Simulation summary

Ba2GaInSn2Sr (space group #1) by MS0 (remark: doubtful: it includes the strain energy of another functional's geometry) -> ΔE_mix vs. Imm2 Ba3InGaSn2 and Imm2 Sr3InGaSn2 6.874 meV/atom